{"formula": "vacancy-compensated La-doped Pca2₁ ZrO2, La on 6.25% of cation sites and vacancies on 1.56% of O sites", "case": "εxx = εyy = 0% referred to the polar phase's (001) plane, this phase's own lowest-energy orientation, one SQS realization, Zr30La2O63", "xc": "HSE06 on r2SCAN+rVV10 geometries", "remark": "not checked against measurements", "energy relative to the polar Pca21 film [meV per formula unit]": 0.0}